Simulation summary

Task: estimate the rev-vdW-DF2 result for (CH3)3CNH2 adsorbed on Ru(0001) precovered with 2.9 PF3 per nm² (1.02 nm² cell) (remark: this method missed its lab check on clean surfaces).
Answer: surface binding energy of the adsorbate, E_b (negative if bound) -1.68 eV and ΔΔE_ads vs. clean surface (positive = weaker binding) -0.24 eV